DFT results

Q: What does optB88-vdW//r2SCAN+rVV10 give for the reaction O-[C4H12NSi]* + Hf(OtBu)4 → O-Hf(OtBu)3* + [C4H12NSi]OtBu (Hf(OtBu)4 = tetrakis(tert-butoxo)hafnium) at a full inhibitor layer of bis(dimethylamino)dimethylsilane (bound by SiMe2(NMe2)2 + H* → SiC4H12N* + C2H7N; 2.1 per nm²), less one molecule per cell, on amorphous SiO2 surface with an OH density of 4.1 nm⁻² (surface cell area 1.45 nm²) (remark: not checked against measurements; from a constrained structure, not a true saddle; one patch of a glass that a learned potential made; the reference layer relaxed to a lower form; the slab has a lower form)?
A: The transition-state energy (relative to the separated reactants) is 0.43 eV.